First-principles data

DFT (r2SCAN) gives a-Ge₀.₂₆Sb₀.₂₉Te₀.₂₄Se₀.₂₁ (remark: a learned potential made the glass) a static dielectric constant of 31.803.
DFT (r2SCAN) predicts that a-Nb₀.₅₈Si₀.₁₉Ti₀.₁₆Ge₀.₀₇O₂.₂₉ (remark: a learned potential made the glass) has a static dielectric constant of 16.806.
DFT (r2SCAN) predicts that a-Ge₀.₃Se₀.₅₂S₀.₁₈ (remark: a learned potential made the glass) has a static dielectric constant of 7.506.
DFT (r2SCAN) gives amorphous Ge39Se40Te21 (remark: a learned potential made the glass) a static dielectric constant of 14.859.